How well do first-principles methods describe ZnSiF6·6H2O (R-3)?

### Density
| source | value | notes |
|---|---|---|
| measured | 2.104 g/cm³ | hexagonal |
| r²SCAN+rVV10 | 2.33 g/cm³ | calculated |